DFT results

amorphous InGaZnO4 of low density (5.53 g/cm³), Zn atom (neighbours O at 1.97, 1.98, 2.16 and 2.33 Å; H at 1.68 Å; nearest metal Zn at 2.85 Å; 1.68 Å from the defect) at interstitial H (charge -1; as H on metal; nearest metals Zn at 1.7 Å, Zn at 1.9 Å, Zn at 2.1 Å, Ga at 2.7 Å and Zn at 2.7 Å) | r²SCAN (remark: such values missed their lab check; a learned potential made the glass; usually not the lowest form at this charge) | ⁶⁷Zn quadrupolar coupling constant C_Q 14.9 MHz | asymmetry parameter of the nuclear quadrupole interaction 0.72